r²SCAN run on In-site Al near the a-Al2O3/a-In3GaZn2O8 interface, 6.6 Å into the amorphous In3GaZn2O8 from interface 1, at a site bonded to 6 O (remark: one site in one model; shallow levels aren't counted) finished: lowest-formation-energy charge state across the whole amorphous In3GaZn2O8 band gap = 0.00 e
HSE06 run on β-silicon nitride, Rh_{Si} defect, charge 0, spin 1/2, about Cs symmetry, nucleus: N with 2 Si at 1.73 Å and 1 Rh at 2.00 Å, 2.0 Å from the atom with the most spin finished: p-orbital spin population in the atom's PAW sphere = 0.034 electrons